1. tetragonal Sn4S5 (space group I4/m): vdW-DF3-opt2 average DOS within approximately ±0.2 eV of the Fermi level 0.445 states/eV per atom
2. monoclinic ZnCu2GeSeSTe2 (space group Cm), cell parameters taken from Cu2ZnSiSeSTe2: DFT (LDA) average DOS within approximately ±0.2 eV of the Fermi level 0.117 states/eV per atom